DFT results

PET-OMat-S (machine-learned potential) run on Ge2SSe in R-3m, No. 166 (remark: without LO-TO splitting) finished: highest optical phonon frequency at Γ = 178 1/cm
PET-OMat-S (machine-learned potential) run on Sn-Bi compound Sn5Bi in R-3m, No. 166 (remark: without LO-TO splitting) finished: highest optical phonon frequency at Γ = 118 1/cm
DFT-PBE run on SnGeSi6 in R3m, No. 160 (remark: without LO-TO splitting) finished: highest optical phonon frequency at Γ = 464 1/cm
PET-OMAD-S+D3(BJ) (machine-learned potential) run on indium telluride (InTe) in P6_3/mmc, No. 194 (remark: without LO-TO splitting) finished: highest optical phonon frequency at Γ = 209 1/cm
PET-OMat-S (machine-learned potential) run on MgZn3O4 in Pmm2, -2% biaxial strain in the (001) plane (remark: without LO-TO splitting) finished: highest optical phonon frequency at Γ = 543 1/cm
optB88-vdW run on tin platinum selenide (SnPtSe4), 2D sheet, biaxially strained in plane by +2% (remark: without LO-TO splitting) finished: highest optical phonon frequency at Γ = 220 1/cm
DFT-PBEsol run on magnesium cadmium mercury selenide (MgCdHg3Se5) in Imm2, No. 44 (remark: without LO-TO splitting) finished: highest optical phonon frequency at Γ = 283 1/cm
PET-MAD-S 1.6+D3(BJ) (machine-learned potential) run on trigonal Se in P3_221, No. 154, 6 GPa (remark: without LO-TO splitting) finished: highest optical phonon frequency at Γ = 219 1/cm; vs experimental value: Se (trigonal, P3121) at ambient pressure: highest zone-centre phonon = 237 cm⁻¹ (A1 mode, Raman scattering)
DFT-PBEsol run on SnGeO4 in P2/c, No. 13 (remark: without LO-TO splitting) finished: highest optical phonon frequency at Γ = 756 1/cm
GFN1-xTB (tight binding) run on Al2PAs in P3m1 (remark: without LO-TO splitting) finished: highest optical phonon frequency at Γ = 418 1/cm
MACE-MPA-0 (machine-learned potential) run on magnesium cadmium oxide (MgCd4O5) in R3m, No. 160 (remark: without LO-TO splitting) finished: highest optical phonon frequency at Γ = 535 1/cm
DFT-PBE run on nickeline (NiAs) in P63/mmc, -3% biaxial strain in the (0001) plane (remark: without LO-TO splitting) finished: highest optical phonon frequency at Γ = 253 1/cm